Calculated properties

Q: What does hybrid DFT (HSE06) give for a chlorine substitutional on arsenic in cubic gallium(III) arsenide (defect charge of +2)?
A: The distance between Cl and its 4 nearest Ga neighbours is 2.73 angstrom.